DFT results

[Boltzmann equation in PET-OMat, on a structure that the potential relaxed and DFT didn't] cesium manganese fluoride in No. 221, temperature: 300, grain: 50: κl,avg (grain size 50 nm, 300 K, MLIP-BTE) = 1.89 W/m-K
[HSE06] Tl2SrTe2 in R-3m: calculated band gap = 1.5 eV
[AMSET without the carriers' screening of phonons (r2SCAN's bands fitted to HSE06's, with spin-orbit coupling)] Te₈S in No. 5, temperature: 600, bands: hse06, carriers: holes, doping: 19: POP share of the total hole scattering rate at 600 K (pure crystal) = 75 %, Fröhlich scattering rate for holes in the pristine material at 600 K = 56.4 per ps, hole conductivity σp from AMSET (10¹⁹ holes/cm³, 600 K) = 102 S/cm, Seebeck coefficient calculated with AMSET at 600 K and a hole concentration of 10¹⁹ cm⁻³ = 328 μV/K
[r²SCAN] Ta3NbV6Ge2 in P3m1: ρ = 10.07 g/cm3, energy above the lowest-energy combination of other phases = 37 meV atom⁻¹, cohesive energy = 5.79 eV/atom, density of states at the Fermi level = 1.09 per eV per atom